First-principles data

compound, system, functional, remark, result
YAG (yttrium aluminum garnet), Ca_Y, DD-RSH-CAM, -, "d_min(Ca–O), q = +3 2.19 Å; off-center distance of the Ca dopant, charge state +3 0.46 Å; d_min(Ca–O), q = +1 2.32 Å; off-center distance of the Ca dopant, charge state +1 0.22 Å; d_min(Ca–O), q = 0 2.27 Å; off-center distance of the Ca dopant, charge state 0 0.11 Å"
baddeleyite-type hafnium dioxide, Ca_Hf, HSE06, this charge state isn't settled, "d_min(Ca–O), q = +2 2.16 Å; off-center distance of the Ca dopant, charge state +2 0.14 Å"